formula; system; method; remark; quadrupole coupling C_Q of ⁶⁷Zn [MHz]
amorphous InGaZnO4 of low density (5.53 g/cm³); "Zn atom (bonded to 4 O; 3.61 Å from the defect) at an O vacancy (charge +2; the missing O was bonded to 2 In and 1 Ga; nearest metals In at 2.1 Å, In at 2.5 Å, Ga at 2.6 Å, Ga at 3.2 Å and Zn at 3.6 Å)"; LAK on r²SCAN geometries; "such values missed their lab check; a learned potential made the glass; includes a lasting rearrangement of the glass"; -12.8